compound & symmetry & functional & r2SCAN gap without the coupling [eV] \\
\hline
RbLiPtCl$_{6}$ & P312 & DFT (r2SCAN) & 2.43 \\
SiAs4Se8 & F-43m & DFT (r2SCAN) & 0.71 \\